Ga-Zn-O in the amorphous phase (Ga:Zn at. ratio 5:1), O atom (bonded to 3 Ga; 3.43 Å from the defect) at interstitial H (charge -1; as a hydroxyl; nearest metals Zn at 2.5 Å, Ga at 2.5 Å, Ga at 2.5 Å, Ga at 2.6 Å and Ga at 2.8 Å) | r²SCAN (remark: such values missed their lab check; a learned potential made the glass; metals trap two of the electrons; includes a lasting rearrangement of the glass) | quadrupole coupling C_Q of ¹⁷O 4.73 MHz | field-gradient asymmetry η 0.46
reaction NH* → H* + N* on Al/Cu-terminated η2-CuAl(001) (axes b < c < a) | r²SCAN+rVV10//rev-vdW-DF2 (remark: the same calculation in rev-vdW-DF2 missed its lab check) | activation barrier from the adsorbed reactant 1.80 eV
6-layer stack of BN in Ab Bc Ab Bc Ca Bc stacking, stacking sequence read from the bottom up, capital letters denote anions | LDA (remark: not checked against measurements) | lattice constant (fixed at the lone layer's) 2.489 Å | electrostatic potential step (vacuum above minus below) 147.4 mV | out-of-plane 2D polarization (positive upward) 1.305 pC/m
surface species Ti(CH₃NCH₂)(N(CH₃)₂)Cl₂ on mixed-terminated (Si/Ti) Ti₅Si₃(0001) | optB88-vdW//rev-vdW-DF2 (remark: the same calculation in rev-vdW-DF2 missed its lab check; the program warned about an electronic state; some starts fell apart, so it may be short-lived) | formation energy (against Ti(s), CH4(g), NH3(g), HCl(g) and H2(g)) -3.50 eV
trigonal Ni₂Al₃ (P-3m1, No. 164), V_Al–B complex, energetically preferred Al site, B adjacent to 6 Ni and 6 Al, includes forming the vacancy, boron uptake from B₂H₆ giving off H₂, removed atom going to pure aluminum | r²SCAN+rVV10 on rescaled r²SCAN geometries (remark: not checked against measurements) | solution energy (without zero-point energy) 2.10 eV | solution energy (with zero-point energy from r2SCAN) 1.71 eV
amorphous In-Ga-Zn oxide (In:Ga:Zn = 3:2:1), O atom (neighbours Ga at 1.91 Å (which has 5 O), In at 2.12 Å (6 O), In at 2.22 Å (6 O), In at 2.45 Å (6 O)), defect-free, quenched sample 7, 1 eV broadening, energy scale calibrated to ZnO's measured peak | LAK with a full core hole on r²SCAN geometries (remark: not checked against measurements; a learned potential made the glass) | peak cross-section of the O K-edge absorption (1st of 3 peaks) 0.82 Mb | peak cross-section of the O K-edge absorption (2nd of 3 peaks) 0.69 Mb | peak cross-section of the O K-edge absorption (3rd of 3 peaks) 0.70 Mb
(2×1)-reconstructed Si₀.₅Ge₀.₅(100) surface with each dimer atom terminated by one hydrogen atom, etch step H(g) → H (on the site's neighbour Si), with the surface's Si-Si parted (the first reaction of H• near the Ge-Si back bond of (*Ge)(*Si)(*SiH)GeH), near the site: one Si that starts bonded to Si at 2.34, Si at 2.36, Si at 2.39 and Ge at 2.40 Å, 1.22 nm² cell | r²SCAN+rVV10 (remark: this method missed its lab check on barriers; another bond may react more easily; no saddle was found; one random arrangement of the alloy; semilocal DFT tends to lower or remove radicals' barriers) | activation barrier (from the start of the path) 0.00 eV
Ga-Zn-O in the amorphous phase (Ga:Zn at. ratio 1:5), hydroxyl's H at interstitial H (charge +1) | HSE06 on r²SCAN geometries (remark: such values missed their lab check, which had only other elements; a learned potential made the glass; some sites include a lasting rearrangement of the glass) | size of the quadrupole coupling C_Q of ²H (mean over 28 sites) 0.242 MHz | size of the quadrupole coupling C_Q of ²H (lowest of 28 sites) 0.165 MHz | size of the quadrupole coupling C_Q of ²H (highest of 28 sites) 0.299 MHz | scatter (1σ) of the size of the quadrupole coupling C_Q of ²H (over 28 sites) 0.046 MHz | size of the quadrupole coupling C_Q of ²H (mean over the 5 sites where its O is bonded to 1 Ga and 2 Zn) 0.239 MHz | size of the quadrupole coupling C_Q of ²H (mean over the 19 sites where its O is bonded to 3 Zn) 0.246 MHz
breaking of the germanium-germanium bond in Ge(GeH₃)(OH)₂-GeH₃ (a molecular model of germanium) by the HF₂⁻ ion in water, plus 6 explicit H2O, etchant conc. 1 M, proceeding associatively | r²SCAN-D4/SMD//B3LYP-D4 (remark: this method missed its lab check) | Gibbs energy of the reactant complex relative to the separated reactants (25 °C) 15.1 kJ/mol | Gibbs energy of the first transition state relative to the separated reactants (Ge-F forms and 2 H transfers, 25 °C) 51.4 kJ/mol | Gibbs energy of the first intermediate relative to the separated reactants (adduct, 25 °C) 39.6 kJ/mol | Gibbs energy of the second transition state relative to the separated reactants (Ge-Ge breaks, 25 °C) 114.9 kJ/mol | Gibbs energy of the second intermediate relative to the separated reactants (with the bond broken and a new group on the center, 25 °C) 105.5 kJ/mol | Gibbs energy of the product complex relative to the separated reactants (25 °C) 9.8 kJ/mol
clean Si(001)-2×1, band of the bend of GeH bonded to Ge and two Si (2 modes per cell) at the reacting site after the step SiHCl3(g) → SiCl3* + H* (at the two atoms of one dimer (bare Ge and bare Ge)), 2.4 nm² cell | rev-vdW-DF2 (remark: the product may have lower forms) | harmonic wavenumber (intensity-weighted mean) 533 cm-1
β-Si₃N₄ (0001) with surface densities of 6.0 nm⁻² for NH₂ and 6.0 nm⁻² for NH, C atom (in a molecule with no bond to the surface; bonded to 3 H and N; one of 8 alike) of intact adsorbed Ti(NMe2)4, at a coverage of 0.67/nm² | r²SCAN ΔSCF on r²SCAN+rVV10 geometries (remark: not checked against measurements) | core-level C 1s binding-energy shift (relative to C bonded to 3 H and N in gaseous Ti(NMe2)4, a mean over 8 such atoms) -0.92 eV | initial-state part of the C 1s shift (relative to C bonded to 3 H and N in gaseous Ti(NMe2)4, a mean over 8 such atoms) 0.00 eV | final-state (screening) part of the C 1s shift (relative to C bonded to 3 H and N in gaseous Ti(NMe2)4, a mean over 8 such atoms) -0.92 eV
monoclinic HfO₂(001) sandwiched between Ti₃AlC(001) electrodes, O atom (bonded to 4 Hf at 2.11 to 2.37 Å; 3.7 Å from the defect's centre; 4.3 Å into the monoclinic HfO2(001) from the electrode's outer plane) at H on O's site (1.6 Å into the monoclinic HfO2(001) from the electrode's outer plane) in a stack | r²SCAN (remark: one small model of the interface; the stack's own moments are left out) | Bader charge of O (ground state) -1.38 e | gain of electrons on the atom with a core hole (in the bands within about 1 eV of the Fermi level) 0.01